DFT results

Crystal, Space group, Functional, Remark, Result
MgCd5S6, C222, DFT-r2SCAN, -, hole eff. mass (directional harmonic avg.) 0.425 m_0; Hill shear modulus 17.60 GPa; E_Hill 48.17 GPa; ν_H 0.368; longitudinal wave speed c_L in a polycrystal 4.420 km/s
MoZr₃C₄, I4/mmm, PBEsol+DMFT, -, largest paramagnetic-state d-shell local moment at long times 0.107 μB; maximum short-time (τ = 0) d-shell moment 1.753 μB; m*/m_band 1.055
Os₃W, Pmmn, MACE-MPA-0 (machine-learned potential), without LO-TO splitting, highest Γ-point phonon frequency 159 1/cm
CoMn₂S₂O₄, Cm, MS-B86bl, doubtful, spin polarization around the Fermi energy 74.11 %